| Compound | Case | Functional | Result |
|---|---|---|---|
| single Y atom on freestanding 1T-PtSe2 monolayer with two Se vacancies at nearest sites on opposite faces | saddle-point geometry for through-sheet diffusion | r2SCAN+rVV10 | energy required to deform the sheet 3.87 eV |
| single Sc atom on freestanding 1H-MoTe2 monolayer with one Te vacancy in the top Te layer | saddle-point geometry for through-sheet diffusion | r2SCAN+rVV10 | energy required to deform the sheet 3.40 eV |
| lone Na atom on unsupported monolayer 1H-MoS2 with one S vacancy on the upper face, under 6% in-plane biaxial tension | saddle-point geometry for through-sheet diffusion | r2SCAN+rVV10 | energy required to deform the sheet 2.69 eV |
| isolated Sr atom on a suspended pristine 1T-HfS2 monolayer | saddle-point geometry for through-sheet diffusion | r2SCAN+rVV10 | energy required to deform the sheet 5.64 eV |
| one Re atom on free-standing monolayer 1T-PtSe2 with two Se vacancies, one in each face and as close as they can be | at the transition state for passing through | r2SCAN+rVV10 | energy required to deform the sheet 2.02 eV |
| single H atom interacting with a perfect free-standing monolayer of 1H-MoS2 | translocation transition state | r2SCAN+rVV10 | host-sheet strain energy E_strain 0.49 eV; total spin magnetic moment 1 Bohr magnetons |